| crystal | symmetry | system | method | remark | substitution energy [eV] |
|---|---|---|---|---|---|
| Cd3HgS2Se2 | R3m | Li substituting for Hg, 1 in 4 | PET-MAD-S 1.6 (machine-learned potential) | - | -1.6 |
| cubic La2O3 | Ia-3 | W substituting for La (site 1 of 2), 1 in 16 | DFT-PBEsol | - | 7.0 |
| SrIn2O4 (strontium indate) | Fd-3m | O-site H, 1/16 substitution | r²SCAN+D3(BJ)-ATM | - | 4.9 |
| L12 AuCu3 | - | Cu-site Be, 1/24 substitution | PET-OMat-S (machine-learned potential) | - | 0.0 |
| Ti3Ni4Ge2Si2 | C2/m | Ni-site Pd, 1/12 substitution | DFT-r2SCAN | - | 0.3 |
| 1T-titanium(IV) sulfide | - | Ti-site Ge, 1/9 substitution | r²SCAN+D3(BJ) | - | 4.2 |
| BaAg2Bi2 | P-1 | Zn substituting for Ag (6-fold site), 1 in 12 | DFT-r2SCAN | - | -0.2 |
| Hf2S (dihafnium sulfide) | P6_3/mmc | Hf-site La, 1/16 substitution | DFT-PBEsol | - | 1.4 |
| SnHgS2 | P3m1 | S-site Bi (site 1 of 2), 1/18 substitution | PET-OMat-S (machine-learned potential) | - | 1.7 |
| SrSi2-type barium disilicide | - | Ba-site Sr, 1/8 substitution | DFT (LDA) | doubtful: it includes the strain energy of another functional's geometry | 0.0 |
| NiAuTe4 | P2/m | As substituting for Au, 1 in 4 | DFT-r2SCAN | - | 0.6 |
| Na3InP2 | P2_1/c | In-site Sn (site 1 of 2), 1/8 substitution | rSCAN | doubtful: it includes the strain energy of another functional's geometry | 1.0 |
| cubic palladium diselenide | - | Pd-site vanadium, 1/8 substitution | DFT-r2SCAN | - | -0.9 |
| BiInS3 | Pnma | Bi-site As, 1/8 substitution | DFT (LDA) | doubtful: it includes the strain energy of another functional's geometry | 0.9 |
| NiB2SiO6 | R-3 | Ni-site Fe, 1/7 substitution | DFT-HSE06 | doubtful: it includes the strain energy of another functional's geometry | -0.2 |
| Ti3Ta2NbRu6 | P4mm | Ta-site Mo (site 2 of 2), 1/4 substitution | DFT-HSE06 | doubtful: it includes the strain energy of another functional's geometry | 1.6 |
| TiMo3C2N2 | P3m1 | P substituting for C (next to 3 Mo and 3 Ti), 1 in 8 | DFT-HSE06 | doubtful: it includes the strain energy of another functional's geometry | 0.1 |
| cubic Laves phase ytterbium dialuminide | - | Al-site Si, 1/16 substitution | DFT-r2SCAN | - | 0.0 |
| LaPd4Zn8 | C2/m | Zn-site Ga (14-fold site), 1/16 substitution | DFT-PBEsol | - | -0.3 |
| MgYSc4Se8 | R3m | Se-site Cl (next to 1 Mg and 3 Sc), 1/16 substitution | DFT (LDA) | doubtful: it includes the strain energy of another functional's geometry | -0.1 |
| Ba2TlNbO6 | I4/m | Tl-site In, 1/4 substitution | DFT-HSE06 | - | -2.8 |
| BaCuBi | P6_3/mmc | Bi-site Ge, 1/8 substitution | PBEsol+D3(BJ) | doubtful: it includes the strain energy of another functional's geometry | 0.6 |
| GaAl2AsSb2 | I-4m2 | Ga-site Si, 1/5 substitution | SevenNet-0 (machine-learned potential) | - | 0.8 |
| Ga5Al2P4Sb3 | Cm | Ge substituting for Sb (site 2 of 3), 1 in 9 | DFT-r2SCAN | - | 0.3 |